As measured, MgSiO3 (enstatite, Pbca) has a band gap of 8.8 eV (300 K, normal-incidence specular reflectance). At the AM05 level, MgSiO3 in C2/m shows a calculated bandgap of 4.6 eV.
According to DFT-PBEsol, Al2 Cu1 Se4 in I-42m has a min. optical phonon freq. at Γ (imag. as negative) of 79.32 cm-1, a phonon-limited basal-plane resistivity at 300 K of 35.09 μΩ·cm, a c-axis resistivity due to electron-phonon scattering at 300 K of 129.0 μΩ·cm, an electron-phonon coupling constant λ of 0.259 and an electron MFP at 300 K of 5.245 nm.
According to rigid-ion Morse (force field), rutile SnO2 in P42/mnm (-3.6% biaxial strain in the (100) plane, other dimensions held) has a min. optical phonon freq. at Γ (imag. as negative) of 135.6 cm-1.
According to DFT-HSE06, Mo1 N6 W5 in P-6m2 has a ΔE_f of -0.1 eV per atom.
According to DFT-r2SCAN, Cu1 N4 Zr3 in I4/mmm has a DOS near E_F (about ±0.2 eV) of 0.272 states/eV per atom.
According to DFT-PBEsol, Ga1 In4 Sb3 Te3 in Pmm2 has a ΔE_f of -0.2 eV per atom.
At the DFT-PBEsol level, Sc2HfCu in P4/mmm shows a bulk modulus B_0 of 87 GPa.
At the HLE17 level, Al2 As2 Ga1 P1 in I-4m2 shows a hole effective mass m_h* harmonically averaged over directions of 0.292 mₑ.
According to SevenNet-0 (machine-learned potential), Be2 Mg1 S4 Zn1 in P-42m (+2% biaxial strain in the (001) plane) (remark: without LO-TO splitting) has a maximum zone-center phonon frequency (no LO-TO splitting) of 513 cm-1.
At the vdW-DF3-opt2 level, ordered Ta3Te0.5S1.5 in Amm2 shows a DOS near E_F (about ±0.4 eV) of 0.561 states/eV per atom.
According to DFT-PBEsol, Cr1 Zn3 Zr2 in R-3m has a ΔE_f of -0.2 eV per atom.
According to r2SCAN+rVV10, Ta1 Te4 W1 in R3m has a ΔE_f of -0.2 eV per atom.